Compound, Space group, System, Theory, Remark, Surface energy [J/m2]
Nb5W4Mo, "P4/mmm, No. 123", "(101)-oriented surface, 6.3 Å slab", HISS, doubtful: it includes the strain energy of another functional's geometry, 3.66
GdPtP, "P-6m2, No. 187", "(11-20)-oriented surface, 6.2 Å slab", GGA-PBEsol, -, 1.55
Ti2Co, "I4/mmm, No. 139", "(101)-oriented surface, 11.3 Å slab", r²SCAN, doubtful: it includes the strain energy of another functional's geometry, 2.51
RuIrCo4, "Amm2, No. 38", "(010)-oriented surface, 3.9 Å slab", SevenNet-0 (machine-learned potential), -, 2.69
Y3PdAl3Si2, "P-62m, No. 189", "(10-10)-oriented surface, 5.9 Å slab", PET-OMat-S (machine-learned potential), -, 1.21
MoMnFeGa, F-43m, "(110) surface, 8.2 Å film", MACE-MPA-0 (machine-learned potential), -, 1.96
Ru2CoNiAl4, "I4/mmm, No. 139", "(100)-oriented surface, 10.4 Å slab", GGA-PBEsol, -, 2.32
tetraberyllium boride, "P4/nmm, No. 129", "(100)-oriented surface, 6.7 Å slab", PET-OMAD-S (machine-learned potential), -, 2.02
Ag7Cu3, "Amm2, No. 38", "(010)-oriented surface, 4.0 Å slab", HSE, doubtful: it includes the strain energy of another functional's geometry, 0.96
SrPtZn, P4/nmm, "(100) surface, 10.8 Å film", rev-vdW-DF2, doubtful: it includes the strain energy of another functional's geometry, 0.94
Au3Cu2Zn3, "P-62m, No. 189", "(10-10)-oriented surface, 18.1 Å slab", r²SCAN, -, 1.10
D019 Fe3Ge, P63/mmc, "(10-11) surface, 15.1 Å film", WC, doubtful: it includes the strain energy of another functional's geometry, 2.71
ScRu4Sn3, "I4/mmm, No. 139", "(100)-oriented surface, 6.7 Å slab", PET-OMat-S (machine-learned potential), -, 1.46
SrCuBi, "P-6m2, No. 187", "(11-20)-oriented surface, 9.1 Å slab", HSE, doubtful: it includes the strain energy of another functional's geometry, 0.68
MgRuCoSi, "F-43m, No. 216", "(110)-oriented surface, 6.2 Å slab", r²SCAN, -, 1.89
CaGeSeO6, "P312, No. 149", "(11-20)-oriented surface, 7.3 Å slab", r2SCAN+D3(BJ), -, 1.32